Computed values

ZnPS₃, neutral S vacancy defect (site 2 of 3) in a sheet, 30-atom cell
functional: r2SCAN+D3(BJ)-ATM
remark: doubtful
electron affinity (EA): 3.69 eV

U-Ir compound UIr₂ (Fd-3m), La on the U site, 1 in 8
functional: r2SCAN
remark: doubtful: it includes the strain energy of another functional's geometry
substitution energy: -0.06 eV

Ba₂SrZn₃O₆ (barium strontium zinc oxide) (C2)
functional: HSE06
average distance from Ba to its 4 nearest neighbors: 2.655 Å
average distance from Sr to its 4 nearest neighbors: 2.512 Å

IrInO4 (P2/c)
functional: r2SCAN
atomic volume: 11.7 A^3/atom

CaNiCu4 (P-6m2), neutral Ni interstitial, 36-atom cell
functional: v2-sregTM
density of states within about 0.4 eV of the Fermi energy: 0.403 states/eV per atom

Sc8CN3S3 (R-3m), neutral C-on-N antisite, 60-atom cell
functional: PBEsol
density of states within about 0.4 eV of the Fermi energy: 0.350 states/eV per atom

Mn-Fe-Pt-Ni compound Mn₂Fe₄Pt₃Ni₃ (P4mm)
functional: LDA
remark: doubtful: differences from other cells or methods may come from unequal k-meshes, smearings or other settings
max. atomic spin moment ms: 3.221 Bohr magnetons

Sc₈C₂TeSeS₂ (C2/m)
functional: PBEsol
density of states within about 0.4 eV of the Fermi energy: 0.594 states/eV per atom
mixing energy relative to Sc₄CSeS and Sc₄CTeS in the Imma structure: -2.537 meV per atom

full-Heusler HfNi₂Sn (Fm-3m), (110) slab, 4.4 Å film
functional: HSE06
calculated energy gap: 0.00 eV
lab value: bulk HfNi2Sn (Heusler, Fm-3m): band gap = 0 eV (a metal, no gap)

ZrS₂Br₂ (P-1), two-dimensional crystal, 2 layers
functional: rev-vdW-DF2
hole eff. mass (directional harmonic avg.): 2.866 m_0

Zr5AgIn4 (P4/mmm), Ge substituting for In (site 1 of 2), 1 in 16
functional: PBEsol
density of states within about 0.4 eV of the Fermi energy: 0.679 states/eV per atom

Zr-Pd-In compound ZrPdIn₂ (Cmcm), (001) slab, 3.5 Å film
functional: PBEsol
E_surf: 1.61 J/m²

Mo-Cu-Al compound Mo₅CuAl₂ (P-4m2), neutral Cu vacancy defect, 32-atom cell, from the pure elements
functional: HSE06
remark: doubtful: it includes the strain energy of another functional's geometry
ΔEf: 1.46 eV

Cr-Rh compound CrRh (P4/mmm), Pd on the Rh site, 1 in 16
functional: MS-PBEl
density of states within about 0.4 eV of the Fermi energy: 0.927 states/eV per atom

Rb₂Sb₂SSe₃ (P1), Cl on the Se site (site 2 of 3), 1 in 12
functional: HSE06
lattice parameter along the a axis: 6.742 Å
unit-cell parameter b: 7.059 Å
length of lattice vector c: 7.133 Å
volumetric strain based on volume per atom: -0.793 %

MoAlSb (I4mm), (100) surface, 3.4 Å film
functional: PBEsol
E_surf: 1.82 J/m²